Computed values

At the DFT-r2SCAN level, the (1 0 1) surface plane of CrGe2 [I4/mcm] shows a work function of 4.43 eV. According to DFT-r2SCAN, the (10-4) surface of Co3NiAlSi3 [P21] (no spin) has a work function of 4.80 eV. At the DFT-PBEsol level, the (113) surface of LaTh3Cr8Si8 [P4/mmm] shows a work function of 3.96 eV. At the DFT-r2SCAN level, the (0001) surface plane of Ta2HfC2 [R-3m] shows a work function of 5.02 eV.